Simulation summary

Crystal, Space group, Theory, Result
Nb3B3C(101) surface, "Cmcm, No. 63", r²SCAN+rVV10, work function 4.14 eV
strontium bismuth oxide SrBiO3, "P2_1/c, No. 14", DFT-r2SCAN, largest principal value of the r2SCAN BTE lattice thermal conductivity tensor at 300 K 1.96 W m-1 K-1